crystal & space group & system & method & remark & magnetic moment [μB per atom] \\
\hline
tetragonal manganese dioxide & #87 & - & GGA-PBEsol & not the ground state & 1.00 \\
La3CoGa3Ge2 & P-62m & (10-10) surface, 18.6 Å film & GGA-PBEsol & - & 0.00 \\
tetragonal FeNi$_6$Ga & #123 & - & SOGGA11 & - & 0.64 \\
FePt2 & I4/mmm & (101) surface, 13.2 Å film & MS1 & - & 1.29 \\
tetragonal MoFe$_4$ & #87 & - & r²SCAN+rVV10 & doubtful & 1.79 \\
monoclinic Co$_2$NiPt$_3$Cu$_8$ & #5 & - & r²SCAN & - & 0.31 \\
monoclinic MnAg$_7$AuCu$_2$ & #8 & - & r²SCAN & - & 0.40 \\
FrRhF6 & R-3 & (11-20) surface, 8.0 Å film & r²SCAN & - & 0.25 \\